Calculated properties

Within non-spin-polarized r2SCAN+rVV10//rev-vdW-DF2, the process *cyclo-C5H5 → *CHCHCHCHCH on the Ru(0001) facet (remark: the same calculation in rev-vdW-DF2 missed its lab check; these minima needn't be the lowest) is found to have a forward barrier from the local minimum just before the transition state of 0.933 eV and a reverse barrier from the local minimum just after the transition state of 0.957 eV.
Within non-spin-polarized r2SCAN+rVV10//rev-vdW-DF2 in VASP, the CHCC* fragmentation step giving CH* + C2* on an Mo(321) slab (remark: the same calculation in rev-vdW-DF2 missed its lab check; these minima needn't be the lowest) is found to have a forward barrier from the local minimum just before the transition state of 0.236 eV and a reverse barrier from the local minimum just after the transition state of 0.803 eV.